Calculated properties

We ran r²SCAN+SOC on monoclinic C₁₀H₁₂IN₃O₆S [P2₁/m] and found that its VB spin splitting is 0.00 meV, its linear spin-splitting coefficient for holes is 0.00 eV Å, its spin splitting ΔCB is 0.00 meV and its spin-splitting coefficient α for conduction electrons is 0.00 eV Å. When orthorhombic Tl₂GeF₄ [Fmm2] is calculated with r²SCAN+SOC, the VB spin splitting is 0.00 meV, the spin splitting ΔCB is 79 meV and the spin-splitting coefficient α for conduction electrons is 0.36 eV Å. When La4N2Se2S [C2/m] is calculated with r²SCAN+SOC, the VB spin splitting is 0.00 meV, the linear spin-splitting coefficient for holes is 0.00 eV Å, the spin splitting ΔCB is 0.00 meV and the spin-splitting coefficient α for conduction electrons is 0.00 eV Å. We ran r²SCAN+SOC on C19H14NOPS [P-1] and found that its VB spin splitting is 0.00 meV, its linear spin-splitting coefficient for holes is 0.00 eV Å, its spin splitting ΔCB is 0.00 meV and its spin-splitting coefficient α for conduction electrons is 0.00 eV Å. When tetragonal NbCs₂OCl₅ [I4mm] is calculated with r²SCAN+SOC, the VB spin splitting is 0.00 meV and the spin splitting ΔCB is 0.00 meV. We ran r²SCAN+SOC on monoclinic PaIn₂TlBr₈ [P2/m] and found that its VB spin splitting is 0.00 meV, its linear spin-splitting coefficient for holes is 0.00 eV Å, its spin splitting ΔCB is 0.00 meV and its spin-splitting coefficient α for conduction electrons is 0.00 eV Å. When orthorhombic In₂La₂BaS₇ [Pbam] is calculated with r²SCAN+SOC, the VB spin splitting is 0.00 meV, the linear spin-splitting coefficient for holes is 0.00 eV Å, the spin splitting ΔCB is 0.00 meV and the spin-splitting coefficient α for conduction electrons is 0.00 eV Å. We ran r²SCAN+SOC on monoclinic C₁₃H₁₀Br₂N₂O [C2/c] and found that its VB spin splitting is 0.00 meV, its linear spin-splitting coefficient for holes is 0.00 eV Å, its spin splitting ΔCB is 0.00 meV and its spin-splitting coefficient α for conduction electrons is 0.00 eV Å. When rhombohedral Be₂MgBaCl₈ [R-3] is calculated with r²SCAN+SOC, the VB spin splitting is 0.00 meV, the linear spin-splitting coefficient for holes is 0.00 eV Å, the spin splitting ΔCB is 0.00 meV and the spin-splitting coefficient α for conduction electrons is 0.00 eV Å. When K2Rh2SnO6 [C2/m] is calculated with r²SCAN+SOC, the VB spin splitting is 0.00 meV, the linear spin-splitting coefficient for holes is 0.00 eV Å, the spin splitting ΔCB is 0.00 meV and the spin-splitting coefficient α for conduction electrons is 0.00 eV Å. When triclinic VPbF₇ [P-1] is calculated with r²SCAN+SOC, the VB spin splitting is 0.00 meV, the linear spin-splitting coefficient for holes is 0.00 eV Å, the spin splitting ΔCB is 0.00 meV and the spin-splitting coefficient α for conduction electrons is 0.00 eV Å. We ran r²SCAN+SOC on kesterite-type ZnAg₂GeS₄ and found that its VB spin splitting is 4 meV, its linear spin-splitting coefficient for holes is 0.09 eV Å and its spin splitting ΔCB is 0.00 meV. When trigonal CaZn₂B₂O₆ [P-3] is calculated with r²SCAN+SOC, the VB spin splitting is 0.00 meV, the linear spin-splitting coefficient for holes is 0.00 eV Å, the spin splitting ΔCB is 0.00 meV and the spin-splitting coefficient α for conduction electrons is 0.00 eV Å. When monoclinic indium(III) selenide [C2/m] is calculated with r²SCAN+SOC, the VB spin splitting is 0.00 meV, the linear spin-splitting coefficient for holes is 0.00 eV Å, the spin splitting ΔCB is 0.00 meV and the spin-splitting coefficient α for conduction electrons is 0.00 eV Å. We ran r²SCAN+SOC on behierite (tantalum borate) and found that its VB spin splitting is 0.00 meV, its linear spin-splitting coefficient for holes is 0.00 eV Å, its spin splitting ΔCB is 0.00 meV and its spin-splitting coefficient α for conduction electrons is 0.00 eV Å. When SrAgBiF6 [P42nm] is calculated with r²SCAN+SOC, the VB spin splitting is 19 meV, the spin splitting ΔCB is 41 meV and the spin-splitting coefficient α for conduction electrons is 0.39 eV Å. We ran r²SCAN+SOC on monoclinic ZrO2 [P21/c] and found that its VB spin splitting is 0.00 meV, its linear spin-splitting coefficient for holes is 0.00 eV Å, its spin splitting ΔCB is 0.00 meV and its spin-splitting coefficient α for conduction electrons is 0.00 eV Å. We ran r²SCAN+SOC on trigonal Sr₂SF₂ [P-3m1] and found that its VB spin splitting is 0.00 meV, its linear spin-splitting coefficient for holes is 0.00 eV Å, its spin splitting ΔCB is 0.00 meV and its spin-splitting coefficient α for conduction electrons is 0.00 eV Å. We ran r²SCAN+SOC on monoclinic GaBi₃O₆ [P2₁/c] and found that its VB spin splitting is 0.00 meV, its linear spin-splitting coefficient for holes is 0.00 eV Å, its spin splitting ΔCB is 0.00 meV and its spin-splitting coefficient α for conduction electrons is 0.00 eV Å. We ran r²SCAN+SOC on tetragonal gallium(III) sulfide [I4₁md] and found that its VB spin splitting is 0.00 meV and its spin splitting ΔCB is 0.00 meV. When Ba8P3NBr4 [R-3m] is calculated with r²SCAN+SOC, the VB spin splitting is 0.00 meV, the linear spin-splitting coefficient for holes is 0.00 eV Å, the spin splitting ΔCB is 0.00 meV and the spin-splitting coefficient α for conduction electrons is 0.00 eV Å. We ran r²SCAN+SOC on monoclinic CdCaNa₂F₆ [P2₁/c] and found that its VB spin splitting is 0.00 meV, its linear spin-splitting coefficient for holes is 0.00 eV Å, its spin splitting ΔCB is 0.00 meV and its spin-splitting coefficient α for conduction electrons is 0.00 eV Å. When Ca10O(PO4)6 [P-6] is calculated with r²SCAN+SOC, the VB spin splitting is 0.00 meV and the spin splitting ΔCB is 0.00 meV. We ran r²SCAN+SOC on NaLiCu2O4 [Cm] and found that its VB spin splitting is 6 meV and its spin splitting ΔCB is 3 meV.